| Compound | Symmetry | System | Theory | avg. NN distance rNN [Å] | Film thickness t from the outermost nuclear positions [Å] | Shortest nearest-neighbor distance [Å] |
|---|---|---|---|---|---|---|
| BaAgZn2 | R3m | (11-20) surface, 9.0 Å film | DFT-r2SCAN | 2.797 | 7.217 | 2.575 |